First-principles data

Within r²SCAN with HSE06 band edges, Se on O's site in ZnInGaO4 (space group R3m) (on the 3a site with 1 Ga + 3 Zn neighbours at a mean 1.98 Å, with the pure elements as reservoirs) (remark: a lower state may be missing; not checked against measurements) is found to have a formation energy for EF in the middle of the band gap of 3.59 eV and an energetically most favorable charge state, Fermi level halfway between VBM and CBM of 0.00 e.
Within HSE06-D3(BJ)//r²SCAN+rVV10, the etch step (*O)2SiF2 + H2O(g) → (*O)SiF2(OH) + *OH (H2O breaking the Si-O back bond) on fluorine-terminated (0001) surface of α-quartz SiO2 (9.7 F atoms per nm²) (1.44 nm² supercell) (remark: r2SCAN+rVV10 missed its lab check on barriers; a higher saddle may lie on the way) is found to have an activation energy from the adsorbed state of 1.17 eV, an ETS (relative to separated reactants) of 0.90 eV and a ΔE‡_rev of 1.01 eV.
Within LAK on r²SCAN geometries, an O atom (bonded to 2 Ga and 1 Zn; to 2 Ga and 2 Zn without the defect; 2.34 Å from the defect) at an O vacancy holding two H (charge 0; as two H on metals; the missing O was bonded to 1 Ga and 3 Zn; nearest metals Zn at 1.6 Å, Ga at 1.9 Å, Zn at 1.9 Å, Zn at 3.0 Å and Zn at 3.2 Å) in non-crystalline Ga-Zn oxide of metal composition Ga:Zn = 1:2 (remark: such values missed their lab check; a learned potential made the glass; the sign means little, as η is near 1) is found to have a ¹⁷O quadrupole coupling C_Q (eQV_zz/h) of 4.77 MHz.
Within r²SCAN+rVV10, an N atom (in C8H25N4Sn; bonded to 2 C and Sn; accepting an H bond from O) of reacted Sn(NMe2)4 (turned into C8H25N4Sn (with H from the slab, on Hf and O)) on a-HfO2 (6.7 OH/nm²) (areal coverage of 0.84 per square nanometer) (remark: one small patch, and a learned potential made the glass; other products may be lower) is found to have a min. N-C bond distance of 1.45 Å, a d_max(N–C) of 1.46 Å, a bonded N–Sn distance of 2.15 Å, a H···A contact length of the accepted hydrogen bond (D = O) of 1.89 Å and a height along the surface normal, measured from the adsorbate-free slab's topmost heavy atom of 0.5 Å.
Within harmonic transition-state theory on rev-vdW-DF2, the reaction CH2CCHC* → CHCCHC* + H* on Ru(10-11) (remark: this method missed its lab check on barriers) is found to have a log10(kf/s⁻¹) at 200 °C of 11.1, a log10(kf/s⁻¹) at 300 °C of 11.5, a log10(kf/s⁻¹) at 400 °C of 11.8 and a lg(k_rev/s⁻¹) at 300 °C, site-normalised, unit coverages of 7.2.
Within r²SCAN on r²SCAN+rVV10 geometries, a free-standing rutile (P42/mnm) TiO2(101) slab with 6 cation layers ((2×1) cell, 2 NH3(ads)/50 Å² on each side) (remark: not checked against measurements) is found to have a specific surface energy (mean of both faces, relative to the crystal and free NH3 at 0 K) of 0.42 J/m2 and a mean NH3 uptake energy per molecule, relative to the adsorbate-free film (negative if downhill) of -1.281 eV.
F2 on the Si(100)-(2×1):Cl surface, one Cl on every dimer atom (coverage 0.85 per nm², reacted: split into 2 × F (on Si), 1 F-F bond opened) was studied in RPBE-D3//r²SCAN+rVV10 (remark: not checked against measurements; other products may be lower), where its reactive adsorption energy from the gas (negative if exothermic) equals -5.93 eV.
Within DLPNO-CCSD(T)/CBS//B3LYP-D4 plus ωB97M-V/SMD solvation, the Si–Si bond-breaking reaction of NH4⁺/F⁻ with Si(OH)3-SiH3, a cluster model for silicon, in water (microsolvated by 3 additional H2O, c(preassociated etchant) = 1 mol/L, associative path) (remark: this method missed its lab check) is found to have an overall free-energy barrier ΔG‡ (25 °C, largest climb from the reactants or any earlier minimum) of 59.9 kJ mol⁻¹ and a log10(k_Eyring/s⁻¹) per bond at 25 °C with 1 mol/L pre-associated etchant of 2.3.
Within B2GP-PLYP-D3(BJ)//ωB97X-D3(BJ), dissociative electron attachment to gas-phase ZnCl(NiPr2) forming NiPr2⁻ and ZnCl (remark: not checked against measurements) is found to have a minimum energy thermochemically required for the reaction at 0 K of 2.33 eV.
the formation of 2 CH3* from C2H6* on the Si termination of HfSi(210) (cell axes ordered b < c < a) was studied in RPBE//rev-vdW-DF2, where its forward barrier Ea,fwd, referenced to the adsorbed reactant equals 2.89 eV and its Ea,app (from the gas-phase reactant) equals 2.95 eV.
Within RPBE//rev-vdW-DF2, the overall ALD reaction MoO2Cl2(g) + 3 CH3OH(g) → Mo(s) + 3 HCHO(g) + 2 HCl(g) + 2 H2O(g) (remark: this method missed its lab check, putting depositions too far uphill) is found to have a reaction energy (electronic) of 3.99 eV, a thermodynamic driving force as ΔG of reaction at 200 °C, each gas at 1 bar of 1.63 eV, a thermodynamic driving force as ΔG of reaction at 300 °C, each gas at 1 bar of 1.23 eV and a thermodynamic driving force as ΔG of reaction at 400 °C, each gas at 1 bar of 0.83 eV.
Ir in an interstitial position in beta-Si3N4 (space group P63/m) (μ_tot(q = +1) = 2 μB, μ_tot(q = 0) = 1 μB) was studied in r2SCAN (remark: from an extrapolated curve; such barriers missed their lab check, and real ones can be far lower), where its classical thermal barrier for hole capture from the 1D configuration-coordinate model, starting charge state 0 equals 0.23 eV.